Simulation summary

- Cu3Al2NiO6 (space group C2/m): DFT (r2SCAN) net magnetic moment μ 0.08 Bohr magnetons per atom
- V4NiPd intermetallic (space group Cmmm, #65): rMS-RPBEl electronic density of states near the Fermi level (within about 0.2 eV) 1.014 states/eV per atom
- MgCdZn3Se5 (space group R3m): DFT (r2SCAN) low-frequency dielectric constant 9.1
- SrIrCuZn intermetallic (space group R3m, #160): PET-MAD-S 1.6 (machine-learned potential) isotropic shear modulus μ (Hill approximation) 31.12 GPa, VRH-averaged elastic modulus E 81.66 GPa, stiffness matrix element C11 174.6 GPa, stiffness matrix element C12 81.72 GPa, stiffness matrix element C13 19.26 GPa, stiffness matrix element C33 105.8 GPa
- LaPbSbO6 (space group P312, #149), -1% equibiaxial strain in (11-20): DFT (r2SCAN) average volume per atom 14.8 Å³/atom
- Rb2BaThTe4 (space group P2/m): r²SCAN+D3(BJ)-ATM+SOC hole eff. mass (directional harmonic avg.) 0.577 m0
- Bi3AsSe6 (space group R3m, #160), -1% equibiaxial strain in (0001): HISS calculated energy band gap 0.74 eV
- C40 VSi2 (space group P6222, #180), shear strain of +0.75% between the [11-20] and [1-100] directions: SevenNet-l3i5 (machine-learned potential) strain energy 0.174 meV atom⁻¹, shear stress component 0.574 GPa
- Ti3N (space group P6322): rev-vdW-DF2 calculated energy band gap 0.00 eV
- Pt2AgAu intermetallic (space group P2/m, #10), -1% equibiaxial strain in (001): r²SCAN+SOC calculated energy band gap 0.00 eV
- magnesium tin telluride (MgSnTe2) (space group R-3m, #166): mBEEF (remark: doubtful: it includes the strain energy of another functional's geometry) E_form -0.53 eV/atom
- Cd2Ag3 (space group Immm): PET-OMat-S (machine-learned potential) wavenumber of the lowest-lying optical phonon at the Brillouin zone centre (negative if imaginary) 46.41 cm^-1